hybrid DFT (HSE06) predicts that vanadium on the In site in AlInP2 [P-4m2, tetragonal] (remark: this method missed its lab check on levels) has an emission width at 300 K (hole capture at charge -1) of 0.26 eV.